First-principles data

## Zr2Pb2AsS2 (R-3m)
r2SCAN+rVV10 results
magnetic moment: 0.00 Bohr magnetons per atom

## Li3BiBr3Cl3 (P31m)
r2SCAN meta-GGA results
magnetic moment: 0.00 Bohr magnetons per atom

## indium monobismuthide (P4/nmm)
DFT (PBEsol) results
magnetic moment: 0.00 Bohr magnetons per atom

## BaSbH (P4/nmm)
r2SCAN+rVV10 results
magnetic moment: 0.00 Bohr magnetons per atom